Simulation summary

HSE06 hybrid DFT gives AgZn2GaSe4 in I-42m a calculated VBM–CBM gap of 1.84 eV. r2SCAN meta-GGA predicts that PtAg in #187 has an atomic volume of 16.1 Å³ per atom. r2SCAN meta-GGA predicts that Rb₂K₁₂Se₇ in #148 has a B0 of 17 GPa. r2SCAN+rVV10, with independent particles predicts that In₃SbTe₃ in #214 has a k_film(193 nm) of 1.75 and a film refractive index at 193 nm of 1.38. Meep, on r2SCAN gives rock salt scandium monosulfide in #225 an ER of the wire-grid polarizer (WGP) at 365 nm of 1.8 dB and a pass-axis transmittance of the wire grid at 365 nm of 86 %. Boltzmann equation in r2SCAN+rVV10, with K's mass set to 85.5 gives KInTe2 in I4/mcm (temperature: 300, mass of: K, mass: 85.5) an average lattice thermal conductivity at room temperature (BTE, r2SCAN) with the atomic mass of one element changed of 1.36 W/(m·K), a r2SCAN Boltzmann-transport lattice thermal conductivity κl along the best-conducting direction at room temperature after mass substitution on one element of 2.26 W/(m·K), a lattice thermal conductivity along the least conductive direction at room temperature (BTE, r2SCAN, one element's atomic mass modified) of 0.91 W/(m·K), a ratio of κph along the most conductive direction to that along the least conductive at room temperature with one element assigned a different mass (Boltzmann transport, r²SCAN meta-GGA) of 2.47, a r2SCAN BTE isotope-pure κph at room temperature, averaged over directions, with one element assigned a different mass of 1.37 W/(m·K) and a mean phonon Γ/ω at room temperature (r2SCAN BTE, atomic mass of one species altered) of 2.10 %. r2SCAN meta-GGA predicts that YFe2Al10 in Cmcm has a volumetric mass density of 3.91 g/cc, an energy relative to competing phases of -15 meV atom⁻¹, an atomization energy per atom of 4.10 eV/atom and a DOS(EF) of 0.28 per eV per atom. r2SCAN meta-GGA predicts that Ta₅As₄ in #87 has a volumetric mass density of 12.00 g/cc, an energy relative to competing phases of -13 meV atom⁻¹, an atomization energy per atom of 6.29 eV/atom and a DOS(EF) of 0.29 per eV per atom. r2SCAN meta-GGA predicts that Sc₄NbN₅ in #87 has a volumetric mass density of 5.13 g/cc, an energy relative to competing phases of 36 meV atom⁻¹, an atomization energy per atom of 6.67 eV/atom and a DOS(EF) of 0.25 per eV per atom. HSE06 hybrid DFT gives ordered ZnSn₀.₅Ge₀.₅P₂ in #82 a lattice thermal conductivity along the most conductive direction at room temperature from the Boltzmann transport equation with HSE06 of 33.00 W/(m·K). Boltzmann equation in r2SCAN gives AgScO₂ in #194 an off-diagonal share of the lattice thermal conductivity at room temperature from r2SCAN Boltzmann transport of 0.77 %, a ratio of maximum to minimum directional lattice thermal conductivity at room temperature from the Boltzmann transport equation with the r2SCAN functional of 1.68, a smallest eigenvalue of the κL tensor at room temperature (r2SCAN-BTE) of 20.81 W/(m·K), an average phonon linewidth-to-frequency ratio at room temperature from the Boltzmann transport equation with r2SCAN of 2.60 % and a κl,avg at room temperature (r²SCAN) of 25.5 W/(m·K). r2SCAN meta-GGA gives ordered Sn₀.₇₅Si₀.₂₅O₂ in #71 a shear modulus of 103 GPa and an elastic modulus (E) of 266 GPa.